{"compound": "YAu4Sn", "space_group": "P4/mmm, #123", "method": "PET-OMat-S (machine-learned potential)", "polycrystalline shear modulus in the Voigt-Reuss-Hill approximation [GPa]": 26.85, "E_VRH [GPa]": 73.10, "C11 [GPa]": 110.7, "C12 [GPa]": 76.16, "C13 [GPa]": 64.33, "C33 [GPa]": 168.4}
{"compound": "YTaN2", "space_group": "R-3m, #166", "method": "PET-OMat-S (machine-learned potential)", "polycrystalline shear modulus in the Voigt-Reuss-Hill approximation [GPa]": 137.8, "E_VRH [GPa]": 344.1, "C11 [GPa]": 394.8, "C12 [GPa]": 132.1, "C13 [GPa]": 152.7, "C33 [GPa]": 390.0}
{"compound": "Sr2Na4SeS3", "space_group": "Cm", "method": "SevenNet-0 (machine-learned potential)", "polycrystalline shear modulus in the Voigt-Reuss-Hill approximation [GPa]": 18.10, "E_VRH [GPa]": 46.09, "maximum zone-centre phonon frequency ω_max of the modelled cell [cm-1]": 218.7, "mixing energy relative to SrNa2S2 and SrNa2Se2 in the P-3m1 structure [meV per atom]": 3.021, "ν_H": 0.274, "longitudinal acoustic velocity (polycrystalline average) [km s⁻¹]": 4.527}
{"compound": "In4PAsSb2", "space_group": "Amm2", "method": "DFT-PBEsol", "polycrystalline shear modulus in the Voigt-Reuss-Hill approximation [GPa]": 22.94, "E_VRH [GPa]": 59.71, "ν_H": 0.301, "Vickers hardness (empirical model) [GPa]": 3.464, "longitudinal acoustic velocity (polycrystalline average) [km s⁻¹]": 3.834, "transverse wave speed c_T in a polycrystalline solid [km s⁻¹]": 2.044}